DFT results

tetragonal BaMgNiGa2 (P4/mmm, No. 123) was studied in r2SCAN, where its mean Bader charge (Ba) equals 0.90 e, its mean Bader charge (Mg) equals 1.29 e, its mean Bader charge (Ni) equals -1.46 e and its mean Bader charge (Ga) equals -0.36 e.
Within r2SCAN, tetragonal CaSnO2S (P4mm, No. 99) is found to have a hole mass (in the ab plane) of 0.97 m_e and a hole mass (along c) of 3.6 m_e.